{"formula": "AuInGeSe4", "sg": "I-4", "xc": "GAM", "lowest optical phonon at the zone centre (negative if imaginary) [cm⁻¹]": 15.73}
{"formula": "LiTiIrSi", "sg": "F-43m", "xc": "PBEsol", "lowest optical phonon at the zone centre (negative if imaginary) [cm⁻¹]": 232.4, "mean electronic relative permittivity": 18.28, "long-wavelength refractive index (mean over directions)": 4.276, "birefringence (extraordinary less ordinary index)": 0.000}
{"formula": "Ti3Ni3GeSi2", "sg": "Imm2", "xc": "SevenNet-0 (machine-learned potential)", "lowest optical phonon at the zone centre (negative if imaginary) [cm⁻¹]": 107.4}
{"formula": "Sb2GaPAs2", "sg": "Imm2", "xc": "MACE-MPA-0 (machine-learned potential)", "remark": "doubtful: it relaxed to a cell whose proportions differ from the given one's by over 8%", "lowest optical phonon at the zone centre (negative if imaginary) [cm⁻¹]": 41.94}
{"formula": "Fe3Ir4", "sg": "I4/mmm", "xc": "MACE-MPA-0 (machine-learned potential)", "lowest optical phonon at the zone centre (negative if imaginary) [cm⁻¹]": 57.34}
{"formula": "Ca6STeSe4", "sg": "C2/m", "xc": "PET-MAD-S 1.6 (machine-learned potential)", "lowest optical phonon at the zone centre (negative if imaginary) [cm⁻¹]": 91.94}
{"formula": "Mn2InAl", "sg": "P4/mmm", "xc": "PBEsol", "lowest optical phonon at the zone centre (negative if imaginary) [cm⁻¹]": 122.6}
{"formula": "RuFeP4", "sg": "P2/m", "xc": "MACE-MPA-0 (machine-learned potential)", "lowest optical phonon at the zone centre (negative if imaginary) [cm⁻¹]": 163.3}
{"formula": "Au2Pb", "sg": "Fd-3m", "xc": "LDA", "lowest optical phonon at the zone centre (negative if imaginary) [cm⁻¹]": -35.01}
{"formula": "Hf6AlGaN2", "sg": "Amm2", "xc": "SevenNet-0 (machine-learned potential)", "lowest optical phonon at the zone centre (negative if imaginary) [cm⁻¹]": 53.38}
{"formula": "C9H5F3MoO3", "sg": "P1", "case": "at 2 GPa", "xc": "PET-OMat-S+D3(BJ) (machine-learned potential)", "lowest optical phonon at the zone centre (negative if imaginary) [cm⁻¹]": 42.95}
{"formula": "In2Ga3Al3N8", "sg": "P3m1", "xc": "PET-OMat-S (machine-learned potential)", "lowest optical phonon at the zone centre (negative if imaginary) [cm⁻¹]": 49.75}
{"formula": "WCu2Al8", "sg": "C2/m", "xc": "PET-MAD-S 1.6 (machine-learned potential)", "lowest optical phonon at the zone centre (negative if imaginary) [cm⁻¹]": 74.44}
{"formula": "WInCl6", "sg": "F-43m", "xc": "PBEsol", "lowest optical phonon at the zone centre (negative if imaginary) [cm⁻¹]": -31.13}
{"formula": "Pt3Cu4", "sg": "R3m", "xc": "PET-OMAD-S (machine-learned potential)", "lowest optical phonon at the zone centre (negative if imaginary) [cm⁻¹]": 35.26}
{"formula": "Hg4Mg3Se2Te5", "sg": "R3m", "xc": "PET-OMAD-S (machine-learned potential)", "lowest optical phonon at the zone centre (negative if imaginary) [cm⁻¹]": 10.57}
{"formula": "PtInGa", "sg": "P4/nmm", "xc": "PET-OMat-S (machine-learned potential)", "lowest optical phonon at the zone centre (negative if imaginary) [cm⁻¹]": 70.84}
{"formula": "Fe7Pt3PdNi3", "sg": "P4mm", "xc": "r2SCAN", "lowest optical phonon at the zone centre (negative if imaginary) [cm⁻¹]": 34.58}
{"formula": "Fe7Pt", "sg": "I4/mmm", "xc": "PBEsol", "lowest optical phonon at the zone centre (negative if imaginary) [cm⁻¹]": 143.4}
{"formula": "WNb2Cr2N5", "sg": "Imm2", "xc": "MACE-MPA-0 (machine-learned potential)", "lowest optical phonon at the zone centre (negative if imaginary) [cm⁻¹]": -65.18}
{"formula": "FeSn4", "sg": "P4/mcc", "xc": "N12", "lowest optical phonon at the zone centre (negative if imaginary) [cm⁻¹]": 58.19}
{"formula": "TaVCo4Mo2", "sg": "P-4m2", "xc": "PET-OMat-S (machine-learned potential)", "lowest optical phonon at the zone centre (negative if imaginary) [cm⁻¹]": 55.25}
{"formula": "CaIr2Sn7", "sg": "I4/mmm", "xc": "PET-OMat-S (machine-learned potential)", "lowest optical phonon at the zone centre (negative if imaginary) [cm⁻¹]": 42.52}
{"formula": "RuCo4Ag3", "sg": "Pmmm", "xc": "MACE-MPA-0 (machine-learned potential)", "lowest optical phonon at the zone centre (negative if imaginary) [cm⁻¹]": 60.81}